Calculated properties

Q: What does HSE give for Dy4MgO4Cl6 (space group R-3m) (remark: 4f levels left out)?
A: The calculated band gap is 5.8 eV.

Q: What does anisotropic Eliashberg theory in PBEsol give for ZnBeSc$_2$ (space group Fm$\bar{3}$m, no. 225)?
A: The superconducting temperature by anisotropic Eliashberg theory is 0.6 K.

Q: What does PBEsol, Reuss's bound at 300 K give for δ-Ga$_3$Ni$_5$?
A: The Reuss bulk modulus at 300 K by PBEsol is 178.6 GPa.

Task: estimate the HSE06+D3 result for Na$_3$OCN (space group P4mm, no. 99).
Answer: volume 15 Å³/atom

Q: What does optB86b-vdW give for HfLi$_2$N$_2$ (space group P$\bar{3}$m1, no. 164)?
A: The magnetic moment is 0.0 μB/atom.

When LaH3 (Fm-3m) is measured, the density is 5.14 g/cm³ (powder).
Task: estimate the r²SCAN result for lanthanum trihydride (space group Fm$\bar{3}$m, no. 225).
Answer: density 5.45 g/cm³, energy above competing phases -29 meV/atom and cohesive energy 3.41 eV/atom

Q: What does r2SCAN+rVV10 give for cubic perovskite RbMgF3 (space group Pm-3m)?
A: The formation energy is -3.6 eV/atom.

Task: estimate the r2SCAN with spin-orbit coupling result for In$_2$Hg$_3$Te$_5$Br$_2$ (space group Imm2, no. 44).
Answer: spin splitting at the valence edge in r2SCAN 41 meV, Rashba coefficient of the valence edge in r2SCAN 1.29 eV Å, share of the valence edge's spins on one axis in r2SCAN 96 %, overall share of the valence edge's spins on one axis in r2SCAN 94 % and spin splitting at the conduction edge in r2SCAN 32 meV

Q: What does r2SCAN+D4 give for silver iodate (space group Pbca, no. 61)?
A: The static dielectric constant is 10.

Task: estimate the r2SCAN+rVV10 result for LuHf2Ru3Si3 (space group Amm2).
Answer: volume 16 Å³/atom

Q: What does r2SCAN+rVV10 give for Pt$_3$Ba$_2$KSb$_3$ (space group P6$_3$/mcm, no. 193)?
A: The magnetic moment is 0.0 μB/atom.

Q: What does a calculation of effective masses (r2SCAN on HSE06's structure, without spin-orbit coupling) give for ZnYCsSe$_3$ (space group Cmcm, no. 63)?
A: The hole mass in the lightest direction is 0.30 mₑ, the hole mass in the heaviest direction is 6.59 mₑ, the holes' distance to the next band at their edge is 0.10 eV, the electrons' least distance to the next band, among the states near their edge is 0.25 eV and the holes' least distance to the next band, among the states near their edge is 0.04 eV.